Sr2RuSnO6 (P4/mcc) was studied in DFT (PBE), where its mass per unit volume equals 6.199 g cm⁻³, its average distance from each atom to its closest neighbor equals 2.138 Å, its a-axis lattice constant equals 5.679 Å and its c equals 8.156 Å.